Formula; Space group; Method; Result
CuO₄PdZn; Imma, no. 74; r2SCAN+U; formation energy -1.0 eV per atom
AgBiCl₆K; C2, no. 5; r2SCAN+rVV10 shifted to the HSE06 gap; "refractive index at long wavelengths 1.96; electronic permittivity 3.83; refractive index at 589 nm 2.02; birefringence at long wavelengths 0.202; birefringence at 589 nm 0.359; onset of direct absorption at 1 per μm 1.53 eV"
ZrRhPdAl; I-4m2; DFT-r2SCAN; mean interband ε2 from 800 to 2500 nm 29
AgGaCl4; I-4; r2SCAN + SOC; "valence spin splitting 36 meV; valence spin splitting coefficient α 0.19 eV Å; conduction spin splitting 0.00 meV"
Cl₂F₄MoRb₂; C2/m, no. 12; r2SCAN+U; distance to the next valence band of its spin 0.00 eV
C₁₃H₁₀Cl₂N₂PtS; P1̄, no. 2; r2SCAN+rVV10 shifted to the HSE06 gap; "calculated onset above band gap 0.03 eV; onset of direct absorption at 10 per μm 2.55 eV; direct absorption at 589 nm 0.00 per μm; efficiency of an ideal solar cell 0.5 μm thick by direct absorption 15.7 %"
BCl₄Fr; Pmn2₁, no. 31; r2SCAN+rVV10; distance to the next valence band 0.00 eV
C₅H₉NO; P2₁/c, no. 14; r2SCAN+rVV10; "quadrupole coupling size (N) 3.99 MHz; highest NQR line (N) 3.12 MHz"
MoO₃₆W₁₁; Pmmm, no. 47; DFT-r2SCAN; "electrons per atom (filled shells, W 5d) 3.0; band centre from the valence band top (filled shells, W 5d) -4.60 eV; electrons per atom (filled shells, Mo 4d) 3.3; band centre from the valence band top (filled shells, Mo 4d) -4.51 eV; electrons per atom (filled shells, O 2p) 4.8; band centre from the valence band top (filled shells, O 2p) -2.84 eV"
CCr₃P; Cmcm, no. 63; DFT-r2SCAN; "mean Bader charge (Cr) 0.98 e; mean Bader charge (C) -1.62 e; mean Bader charge (P) -1.32 e"
half-Heusler ScNiSb; F-43m; DFT-r2SCAN; "shear modulus 74.3 GPa; Young's modulus 183 GPa; Poisson ratio 0.23; density 6.67 g/cm³; hydrostatic bulk modulus 113 GPa; universal anisotropy index 0.01"
AgCu₄Pa; F4̄3m, no. 216; DFT-r2SCAN; "nearest neighbours (Cu–Cu) 2.48 Å; nearest neighbours (Cu–Ag) 2.94 Å; nearest neighbours (Pa–Cu) 2.95 Å"
Ga₂Ir₂LaMg; P3̄m1, no. 164; DFT-r2SCAN; "nearest neighbours (Ir–Ga) 2.51 Å; nearest neighbours (Mg–Ga) 2.82 Å; nearest neighbours (La–Ir) 3.28 Å"
Cs3Ba2UTe6; C2/m; r2SCAN+rVV10; "calculated least direct gap 1.01 eV; calculated band gap with spin-orbit coupling 0.92 eV"
Ba₄Ga₃Pt₂; C2/m, no. 12; DFT-r2SCAN; "interband ε2 (0.5 eV) 59; interband ε2 (0.75 eV) 41; interband ε2 (1 eV) 29; interband ε2 (1.25 eV) 24; interband ε2 (1.5 eV) 20; interband ε2 (2 eV) 12"
AlFeLi₄O₆; C2, no. 5; r2SCAN+U; calculated band gap 1.8 eV